Calculated properties

According to HISS, tetragonal AgHf2Ti (space group P4/mmm, no. 123) has a ΘD (elastic) of 299.9 K. At the GGA-PBEsol level, monoclinic HgIn2Se2Te2 (space group C2, no. 5) shows a ΘD (elastic) of 157.8 K. According to PET-OMat-S (machine-learned potential), VPd2Zn (space group Fmmm) has a ΘD (elastic) of 361.0 K. According to GGA-PBEsol, MgScCu2 (space group Fm-3m) has a ΘD (elastic) of 373.3 K. According to AM05, rhombohedral KIBr2 (space group R-3m, no. 166) has a ΘD (elastic) of 91.58 K. According to GGA-PBEsol, monoclinic BiNbO4 (space group Cm, no. 8) has a ΘD (elastic) of 287.6 K. At the HSE level, tetragonal Sc2ZnAl (space group P4/mmm, no. 123) shows a ΘD (elastic) of 453.3 K. At the HSE level, tetragonal Ca3BeN2O (space group P4/mmm, no. 123) shows a ΘD (elastic) of 566.6 K. According to HSE, BaMgCu2 (space group R-3m) has a ΘD (elastic) of 198.3 K. According to HSE, monoclinic ordered Sc0.5In0.5YN2 (space group C2/m, no. 12) has a ΘD (elastic) of 598.8 K. According to HSE, rhombohedral La2PTe (space group R-3m, no. 166) has a ΘD (elastic) of 270.8 K. At the GGA-PBEsol level, tetragonal TaRh2Zn (space group I4/mmm, no. 139) shows a ΘD (elastic) of 361.6 K.